When ordered Ga₀.₅Al₀.₅As₀.₅Sb₀.₅ (space group I2₁2₁2₁) is calculated with PBEsol, the softest optical mode frequency at q = 0 (negative if unstable) is 65.28 cm⁻¹.